1. SnHf3Cd4O12 [P-1], -3% uniaxial strain along [001]: r²SCAN strong-absorption edge at α = 10 × 10⁴ cm⁻¹ 4.330 eV, R at 589 nm 13.55 %, refractive index at a wavelength of 589 nm 2.165, k (589 nm) 0.000, refractive index at a wavelength of 193 nm 2.591, k (193 nm) 0.955